interstitial hydrogen near the interface between amorphous Al2O3 and the underlying amorphous InGa3Zn2O8, within amorphous InGa3Zn2O8, 3.0 Å off interface 2, attached to 1 O in charge state q = +1, to 1 Ga and 1 In in charge state q = -1; HISS (remark: one site in one model; one charge is only metastable; its depth differs with its charge; the same calculation in HSE06 missed its lab check); thermodynamic charge-state transition energy (+1/0) measured from the valence band top of amorphous InGa3Zn2O8 7.86 eV